Simulation summary

compound  case  method  remark  Bader charge of O (ground state) [e]  Bader charge of O (with the core hole, counting its charge) [e]
hydroxylated (-111) face of monoclinic-phase HfO<sub>2</sub> bearing 2.3 terminal and 2.3 bridging OH groups per square nanometer  surface O atom (bonded to 3 Hf, and to Ta of the adsorbate; 1.3 Å below the adsorbate-free surface's top heavy atom) beside the adsorbed product of the step O-H* + Ta(NtBu)(NEt2)3 → O-Ta(NtBu)(NEt2)2* + HNEt2, surface coverage 0.76 nm⁻²  r2SCAN on r2SCAN+rVV10 geometries  the product may have lower forms  -1.35  -0.84